First-principles data

r2SCAN gives tetragonal SrFe₂S₄ (strontium iron sulfide) [I422, #97] a density of 3.39 g/cm³, an E_hull (compound itself excluded from the hull) of -32 meV per atom and a cohesive energy of 4.40 eV atom⁻¹.

HSE06 predicts that rhombohedral Li₆AcSb₃ (lithium actinium antimonide) [R-3m, #166] has a theoretical smallest valence-to-conduction band separation at the same k-point of 1.26 eV.

HSE06 gives cubic gadolinium oxide [Ia-3, #206] a maximum local magnetic moment of 6.88 μ_B, a saturation magnetization of 0.00 T and an energy by which FM order is favored over the best competing order of -3 meV per magnetic atom.

HSE06 gives LiSrBi [P63/mmc] a theoretical band-gap energy of 1.13 eV.

an optimally tuned hybrid (PBE-based) predicts that monoclinic lithium thioindate [Pm, #6] has a tuned fraction of short-range exact exchange of 38.6 % and a position variance ⟨r²⟩ − ⟨r⟩² of the tuning Wannier function of 1.89 Å².

r2SCAN predicts that tetragonal LiYBe₂O₄ (lithium yttrium beryllium oxide) [I-4, #82] has a net magnetization of 0.00 Bohr magnetons per atom.

PBE predicts that ZrWZn [P-4m2] has a cell volume per atom of 17.8 Å³ per atom.

r2SCAN+rVV10 predicts that cubic thallium hexachlorostannate [Fm-3m, #225] has a bulk elastic modulus of 23 GPa.